Computed values

* gas-phase dissociative electron attachment e⁻ + GeHEt → GeEt⁻ + H: r²SCAN-D4//ωB97X-D3(BJ) (remark: not checked against measurements) reaction threshold energy from thermochemistry at 0 K 1.81 eV
* the reactant complex of the gas-phase ligand exchange MoO2Cl2 + SiH3N(CH3)2 → MoO2(N(CH3)2)Cl + SiH3Cl, singlet: ωB97M-V//ωB97X-D3(BJ) (remark: not checked against measurements) relative enthalpy at 298 K (vs. separated reactants) -62.9 kJ mol⁻¹
* one Rh atom incorporated in the a-SiC:H network with 42% H, averaged over cells with only the lowest-energy site of each counted: PBEsol on r²SCAN geometries (remark: not checked against measurements; the glass is a bond-switching model; charge or spin leaves the guest in some cells) (+/0) thermodynamic transition level above the valence band edge 0.89 eV, (0/-) thermodynamic transition level above the valence band edge 1.15 eV
* rutile TiO2 with 2 Al_Ti and 1 V_O per 16-f.u. cell, (110) epilayer commensurately strained on SnO2, most stable atomic arrangement identified, sp. gr. P1: r²SCAN+rVV10 (remark: not checked against measurements; the rutile cell can't hold a distortion that may lower it; for one orientation of the dopants) effective coordination number of Ti 4.5, maximum deviation of titanium from its ideal crystallographic position 0.43 Å, maximum deviation of oxygen from its ideal crystallographic position 0.27 Å
* amorphous InGaZnO4 of low density (4.75 g/cm³), In atom (bonded to 5 O; 3.93 Å from the defect) at an O vacancy holding two H (charge 0; as two H on metals; the missing O was bonded to 2 In, 1 Ga and 1 Zn; nearest metals Zn at 2.0 Å, Ga at 2.4 Å, In at 2.5 Å, In at 2.5 Å and Ga at 3.3 Å): LAK on r²SCAN geometries (remark: such values missed their lab check, which had only other elements; a learned potential made the glass; the sign means little, as η is near 1) indium-115 quadrupolar coupling C_Q 252 MHz
* aqueous equilibrium [SiO2(OH)2]²⁻ + C2H5NO2 + H2O ⇌ [Si(C2H4NO2)(OH)5]²⁻, ligand, in any protonation state: glycinate: LC-ωPBE-D3(BJ)/SMD//B3LYP-D4 with no outer waters (remark: not checked against measurements, and ωB97M-V/SMD's mean absolute error on binding constants is 8.1 log units) log10(K_eq) at T = 25 °C -1.5
* unpassivated clean AlN(10-10) surface, reaction InCH3(g) → InCH3* (adsorption of a growth species), 1.23 nm² surface cell: HSE06-D3(BJ)//r²SCAN+rVV10 (remark: not checked against measurements) energy change on adsorption ΔE -2.29 eV
* m-zirconia, Si_O center, 4e site, 3 Zr + 1 O neighbors, mean distance 2.21 Å: DD-RSH-CAM (remark: a charge may not be stable) (2-/3-) thermodynamic transition level above the valence band edge 5.74 eV, (2-/3-) thermodynamic transition level below the conduction band edge 0.55 eV, (3-/4-) thermodynamic transition level above the valence band edge 5.88 eV, (3-/4-) thermodynamic transition level below the conduction band edge 0.40 eV
* appearance of Ta⁺ from gas-phase TaO under electron impact (co-products: O + 2 e⁻): ωB97M-V//ωB97X-D3(BJ) (remark: not checked against measurements; an atom's spin-orbit lowering may be too small) reaction threshold energy from thermochemistry at 0 K 15.39 eV
* process AsOF(g) + e⁻ → AsO(g) + F⁺(g) + 2e⁻: r²SCAN-D4//ωB97X-D3(BJ) (remark: not checked against measurements) reaction threshold energy from thermochemistry at 0 K 22.38 eV
* hydroxyl-terminated α-Al2O3(0001) (15.3 μ-OH/nm²), band of the bend of OH bonded to two Al (the 2nd highest in wavenumber of 3 such; 2 modes per cell) at the reacting site after the step O-H* + MoF6 → O-MoF5* + HF, cell area 1.4 nm²: DFT (PBEsol) (remark: not checked against measurements; the product may have lower forms) out-of-plane IR intensity per cell 15 km/mol
* the reaction SiH3Cl* → SiH3* + Cl* on Si-terminated tetragonal MoSi2(112) precovered with 16.9 Si per nm², 1.24 nm² cell: r²SCAN+rVV10//rev-vdW-DF2 (remark: the same calculation in rev-vdW-DF2 missed its lab check on clean surfaces' barriers; the surface itself rearranges; the layer rearranges into a lower form than its reference; the layer has a lower arrangement that the search missed; counts from the reactant's rearranged layer) energy barrier for the surface reaction from the adsorbed initial state 0.66 eV, reverse barrier referenced to the products adsorbed separately 2.17 eV
* gaseous CoS, name: cobalt monosulfide: ωB97X-D3(BJ) q_Hirshfeld(Co) 0.30 e, q_Hirshfeld(S) -0.30 e, Hirshfeld spin density on Co 2.27, Hirshfeld spin density on S 0.73
* m-hafnium oxide, Au_Hf center, charge +2, spin 1/2, about C1 symmetry, nucleus: O with 3 Hf at 2.06 to 2.11 Å, 2.59 Å from the atom with the most spin: r²SCAN on HSE06 geometries ¹⁷O C_Q -1.31 MHz, spin density integrated over the atom's Voronoi cell 0.123 electrons
* Mo(CH2CHCH2)Cp(CO) adsorbed on Mo(321): rev-vdW-DF2 (remark: this method missed its lab check) formation energy ΔE_f with respect to solid molybdenum and gaseous CH4, H2O and H2 5.59 eV
* δ-phase ZnCl2(100), top Zn atom (originally bonded to 4 Cl) carrying 2 C2H5 (the surface has 2 Cl fewer), 1.82 nm² surface cell: r²SCAN+rVV10 (remark: a state may be metastable) Zn Bader charge 1.02 e, total Bader charge on the ligands -0.73 e, outward relaxation of the Zn atom 0.24 Å, bond length from the Zn atom to its nearest bonded surface atom 2.31 Å, number of remaining Zn–surface bonds 2
* A-type lanthanum oxide, V_O-V_La pair, ground-state configuration in each charge state: hybrid DFT (HSE06) (remark: the supercell may bias an open shell's anisotropy; not checked against measurements) ΔE_f (q = -2, E_F = E_VBM) at a hydrostatic volume change ΔV/V_0 = -1.5% 80 meV, ΔE_f (q = -2, E_F = E_VBM) at a hydrostatic volume change ΔV/V_0 = +1.5% -109 meV, change in defect formation energy at -2% biaxial strain in the (001) plane for charge state -2, with the Fermi level at the VBM -8 meV, change in defect formation energy at +2% biaxial strain in the (001) plane for charge state -2, with the Fermi level at the VBM -399 meV, ΔE_form (-1% strain, uniaxial stress ∥ [100], q = -2, E_F at VBM, most stable orientation) -77 meV, ΔE_form (+1% strain, uniaxial stress ∥ [100], q = -2, E_F at VBM, most stable orientation) -61 meV
* clean (100) surface of TiN, C atom (bonded to 2 H, C and Al, and to Ti of the surface) of intact adsorbed AlEt3, adsorbed at an areal density of 0.86/nm²: RPBE ΔSCF on r²SCAN+rVV10 geometries (remark: its lab check passed, but had no case like this; the hole is probably overscreened in this small cell) C 1s XPS peak position on a Fermi-referenced binding-energy scale calibrated with one measured line 284.64 eV
* cobalt disilicide [Fm-3m], self-supporting film (orientation (110), thickness 0.75 nm), 4 monolayers, 300 K, transport along [1-10]: DFT (r2SCAN) (remark: not checked against measurements) conductance per unit width in the ballistic limit 7.26 G₀/nm, ballistic conductance per unit area 0.748 ×10¹⁵ S/m², ballistic conductance per unit area relative to bulk 0.937, ratio of electrical conductivity to that of the bulk for a common constant relaxation time 0.571
* ZB gallium arsenide, P_Ga center, charge +1, spin 1/2, about C3v symmetry, nucleus: Ga with 4 As at 2.44 to 2.49 Å, 2.49 Å from the atom with the most spin, mean of 3 alike: hybrid DFT (HSE06) (remark: rough, as it's sensitive to the k-mesh; the isotropic part lacks core polarization) ⁶⁹Ga A-tensor eigenvalue of least magnitude -17.1 MHz, ⁶⁹Ga principal hyperfine coupling constant (second largest in magnitude) -18.0 MHz, largest-magnitude principal value of the ⁶⁹Ga hyperfine tensor -18.7 MHz
* copper dialuminide [I4/mcm], Na_Cu center, chemical-potential range limited by precipitation of the pure elements or by vacancies forming spontaneously, without other compounds as competing phases: DFT (r2SCAN) (remark: not checked against measurements) Na impurity formation energy in the Cu-rich limit, referenced to bulk Na 3.17 eV, Na impurity formation energy in the Al-rich limit, referenced to bulk Na 2.69 eV
* α-quartz silica [P3221], C_Si-C_Si pair, charge +1, C1 symmetry, local vibrational mode: the 3rd highest of 5: DFT (r2SCAN) (remark: its lab check passed, but had no case like this) ¹²C→¹³C isotope shift of the harmonic frequency with both defect C atoms substituted -38.2 cm^-1
* the reaction NHNH* → 2 NH* on Ir(211): harmonic transition-state theory on r²SCAN+rVV10//rev-vdW-DF2 (remark: the same calculation in rev-vdW-DF2 missed its lab check on barriers) log10 of the forward rate constant in s⁻¹ at 200 °C 3.1, log10 of the forward rate constant in s⁻¹ at 300 °C 4.8, log10 of the forward rate constant in s⁻¹ at 400 °C 6.0, log10(k_rev/s⁻¹) at 300 °C, per site at unit coverages -6.8, reactive sticking coefficient at 300 °C (log10) 0.0
* wurtzite ZnO doped with 50% Mg on the cation sites, (0001) film, biaxial strain ε = +1%, one Zn24Mg24O48 quasirandom cell, lowest-lying unconstrained +P to −P path found, 48 f.u.: DFT-LDA (remark: not checked against measurements) switching barrier E_b 53.7 meV per formula unit